Calculated properties

According to optB88-vdW, orthorhombic Mg2S3SeZn2 (Amm2) (+1% biaxial strain in the (100) plane) has a conduction-band effective mass of 0.19 mₑ.